Simulation summary

Task: estimate the HSE12s result for a film, in (110) orientation, of Ta4WRu (about 9 Å thick, with osmium in place of the outermost ruthenium).
Answer: calculated VBM–CBM gap 0.00 eV

Q: What does DD-r2SCANH give for Sb substituting for Se in MgCd3S2Se2 [Amm2] (1 in 8)?
A: The calculated ε(lowest unoccupied) − ε(highest occupied) is 0.000 eV.

Task: estimate the GGA-PBEsol result for VCr2Mn3 [P4/mmm].
Answer: volume 11.0 Å^3/atom

Task: estimate the HSE result for Co2Ge3O8 [C2/m].
Answer: magnetic moment per atom 0.46 μ_B/atom